formula, symmetry, method, remark, enthalpy of mixing ΔH_mix from the I4/mmm end members Ta3Te2 and Ta3S2 [meV/atom]
orthorhombic Ta6TeS3, Amm2, rVV10, doubtful, -5.273